Calculated properties

PET-OMat-S (machine-learned potential) gives zinc-blende cadmium(II) sulfide (+0.75% uniaxial strain along [111]) a strain energy of 0.330 meV atom⁻¹ and a tension-positive uniaxial stress of 0.530 GPa.
PET-OMat-S (machine-learned potential) gives tricopper germanide (P-6m2) (+0.75% biaxial strain in the (0001) plane) a mean atomic volume of 13.5 Å3/atom.